formula & symmetry & case & method & remark & result \\
\hline
HZO & No. 4 & potassium on the hafnium site (K$_\text{Hf}$), ordered alloy, elemental reference states for all atomic chemical potentials & rev-vdW-DF2 with HSE06 band edges & not checked against measurements & formation energy ΔE$_{f}$ with the Fermi level at the center of the bandgap 7.73 eV; thermodynamically stable charge state at E$_{F}$ = E$_{VBM}$ + E$_{g}$/2 -3 e \\
amorphous Ga-Zn oxide (Ga:Zn = 1:2) & - & Zn atom (bonded to 4 O; 3.14 Å from the defect) at an O vacancy holding one H (charge +1; as H on metal; the missing O was bonded to 1 Ga and 3 Zn; nearest metals Zn at 1.8 Å, Zn at 1.9 Å, Zn at 2.8 Å, Ga at 3.0 Å and Zn at 3.2 Å) & HSE06 on r²SCAN geometries & such values missed their lab check; a learned potential made the glass; includes a lasting rearrangement of the glass & ⁶⁷Zn quadrupolar coupling constant C_Q -38.4 MHz \\
elementary step SiH$_{2}$F$_{2}$* + * → SiHF$_{2}$* + H* on Mo$_{5}$Si$_{3}$(110) with Si termination & - & - & r²SCAN+rVV10//rev-vdW-DF2 & the same calculation in rev-vdW-DF2 missed its lab check; the barrier may be too low, as DFT didn't follow the whole path; it probably has a faster way to split & activation energy from the adsorbed reactant 0.05 eV; energy of the activated complex relative to the reactant in the gas phase -1.34 eV \\
aqueous cleavage of the Ge-Ge bond of Ge(OH)-Ge at a corner of a ten-atom cage cut from germanium and capped with H, as on a (111) face (a cluster model of germanium) by F⁻ & - & 3 extra explicit H2O, [etchant] = 1 M, direct route, no adduct & ωB97M-V/SMD//B3LYP-D4 & this method missed its lab check & electronic energy of the pre-reaction complex with respect to the separated reactants -46.2 kJ mol⁻¹; electronic energy change from the separated reactants to the intermediate in which the bond is broken and the central atom bears a new group 27.6 kJ mol⁻¹; ΔE$_{elec}$ of the H-transfer transition state TS2 vs. separated reactants 88.8 kJ mol⁻¹; ΔE$_{elec}$ of the product complex vs. separated reactants 13.4 kJ mol⁻¹ \\
ZnSe (F-43m) with Li on 1.56% of the Zn sites (3.4×10²⁰ cm⁻³) & - & periodic array of neutral dopants, at the undoped r2SCAN lattice, no spin-orbit coupling & LAK on r²SCAN geometries & not checked against measurements & depth of the Fermi level below the VBM (pristine host, same hole density, compensating jellium) 0.089 eV \\
Ru(0001)/w-Al$_{0.67}$Sc$_{0.33}$N(0001)/Ru(0001) junction in short circuit & - & 8 cation planes thick, ordered alloy with zigzag chains of the rarer cation, hcp Ru strained to fit the film, abrupt single-domain model, polarized from bottom to top, with one N moved from the film's outermost layer into the electrode at the bottom interface, one per 83 Å², neutral cell, planes counted from the interface that the polarization points away from & r²SCAN+rVV10 & not checked against measurements & electronic density of states D(E$_{F}$) in cation layer 1 0.038 per eV per cation; electronic density of states D(E$_{F}$) in cation layer 2 0.0043 per eV per cation; electronic density of states D(E$_{F}$) in cation layer 3 0.00049 per eV per cation; electronic density of states D(E$_{F}$) in cation layer 4 0.00011 per eV per cation; electronic density of states D(E$_{F}$) in cation layer 5 0.00037 per eV per cation; electronic density of states D(E$_{F}$) in cation layer 6 0.0014 per eV per cation \\
2×1-reconstructed (100) face of silicon with each row consisting of identically oriented OH–Si–Si–H dimers & - & band of the Si-O stretch of OH bonded to Si (one mode per cell) at the reacting site after the step O-H* + O-MoO2Cl* → (O)2MoO2* + HCl (earlier: MoO2Cl2 binds at O-H and loses Cl as HCl), cell area 1.2 nm² & r²SCAN+rVV10 & the product may have lower forms & harmonic vibrational wavenumber ν̃ 802 1/cm; harmonic band position after H → D exchange 814 1/cm \\
reaction SiH3CH3* → CH3* + SiH3* on Si-terminated tetragonal MoSi2(112) precovered with 3.6 (Cp) per nm² & - & surface cell area 1.65 nm² & optB88-vdW//rev-vdW-DF2 & the same calculation in rev-vdW-DF2 missed its lab check on clean surfaces' barriers; the barrier may be too high, as the path starts above the reactants' lowest state; the layer rearranges into a higher form than its reference, and a lower one may exist; the search may have missed a lower arrangement of the layer & activation energy from the adsorbed reactant 2.70 eV; energy of the activated complex relative to the reactant in the gas phase 2.29 eV \\
I-covered W(110) at a coverage of 7.1 I atoms/nm², starting from the clean surface & - & 0.85 nm² surface cell & r²SCAN+rVV10 & - & pre-modification mean Bader charge of surface W that becomes bonded to 1 added I -0.07 e; mean net atomic charge (Bader) after modification, surface W with 1 added I neighbors 0.15 e; average backbond length to W before the modification for surface W bound to 1 of the added I (intact backbonds only) 2.717 angstrom; mean W–W back-bond length after modification, intact back bonds of surface W bonded to 1 added I 2.724 angstrom \\
aqueous cleavage of the Sc-N bond of Sc(OH)F(H$_{2}$O)-NHSc(OH)$_{2}$(H$_{2}$O) (a cluster model of ScN) by H$_{2}$O$_{2}$ (keeping its O-O bond) & - & microsolvated by 3 extra waters, 1 mol/L etchant, metal binds the entering ligand first & ωB97M-V/C-PCM//B3LYP-D4 & this method missed its lab check; the change with temperature is unreliable; the metal has fewer neighbors than in many solids, so may react far more easily than its film; the metal may hold too few waters; ωB97M-V's barriers on metals are below measured ones; forms with a further bridge, which can be much lower, were left out & common logarithm of the transition-state theory (TST) rate per bond per second in 1 molar etchant at 80 °C 5.1 \\
gallium(III) nitride & - & defect pair of the fluorine interstitial and manganese on the gallium site (F$_\text{i}$–Mn$_\text{Ga}$), charge -1, spin 2, about Cs symmetry, nucleus: Ga with 4 N at 1.89 to 1.96 Å, 3.22 Å from the atom with the most spin, mean of 2 alike & PBEsol on HSE06 geometries & the isotropic part lacks core polarization & isotropic hf interaction constant a of ⁶⁹Ga 13.0 MHz; ⁶⁹Ga anisotropic hyperfine parameter b (A∥ = a + 2b) 0.75 MHz \\
β-Si3N4(0001) with 6.0 NH2 and 6.0 NH per nm² & - & etch step (*N)2(*NH)Si(OH) + HF(g) + H2O(g) → (*N)2SiF(OH)···*NH2 + H2O(g) (HF adding across the Si-N back bond (to *NH), with H2O as the proton's relay), 1.50 nm² cell & HSE06-D3(BJ)//r²SCAN+rVV10 & not checked against measurements; a proton is already shared or passed in the adsorbed state & pre-reaction coadsorption energy of the two molecules (negative values indicate binding) -1.23 eV \\
bare RuO2(110) & - & ordered monolayer of the amine C12H27N (R-NH2 → RNH2*, R = dodecyl) & rev-vdW-DF2 & not checked against measurements; r2SCAN+rVV10's magnetism here may be an artefact; a small difference, which magnifies errors; at one density or more, not every molecule is bonded to the surface; at one density or more, without spin, though the layer may be magnetic & ΔE$_{rxn}$ per additional molecule for a coverage change from 3.40 to 5.10 nm⁻² (exothermic if negative) -1.2 eV \\
SnO$_{2}$ (amorphous) & - & reaction Sn-O + HCl → Sn-Cl + H-O of one molecule with one Sn-O bond, site-averaged over 3 representative bonds & rev-vdW-DF2 on r²SCAN+rVV10 geometries & the same calculation in r2SCAN+rVV10 missed its lab check on reaction energies; a learned potential made the glass; the search is unsure in glasses with a metal; many such bonds gave no path; at some sites the attacked bond doesn't fully break; at some sites it includes a lasting rearrangement of the glass & reaction energy relative to the gas-phase molecule and the pristine glass (negative = exothermic) 2.42 eV \\
Ir(acac)3* → Ir(acac)2* + acac* on Zn-precovered Ir(111) (15.5 Zn/nm²) & - & 1.61 nm² cell, acac: acetylacetonate & harmonic transition-state theory on rev-vdW-DF2 & this method missed its lab check on clean surfaces' barriers; may be too fast, as any rise to the separated fragments isn't counted & log10 k$_{f}$(200 °C) in s⁻¹ -9.2; log10 k$_{f}$(300 °C) in s⁻¹ -5.5; log10 k$_{f}$(400 °C) in s⁻¹ -3.0; log10 γ at 300 °C, γ = reaction probability per gas-surface collision -20.0 \\
RhCl3* dissociation to RhCl2* and Cl* on the Al/Rh-terminated RhAl(110) surface with 15.8 preadsorbed Rh atoms per nm² & - & 1.01 nm² cell & r²SCAN+rVV10//rev-vdW-DF2 & the same calculation in rev-vdW-DF2 missed its lab check on clean surfaces' barriers; the surface itself rearranges; the clean surface's value is doubtful & transition-state destabilization relative to the clean surface, both energies referenced to the gas (positive = less stable) -0.72 eV \\